DFT results

[DFT (PBEsol)] BiCu5 in No. 12: average distance from the Bi site to its 12 nearest neighbors = 2.774 Å